Compound, Symmetry, Method, Ti spin magnetic moment m_s [μB]
hexagonal Ti5Si3, P63/mcm, hybrid DFT (HSE06), 0.00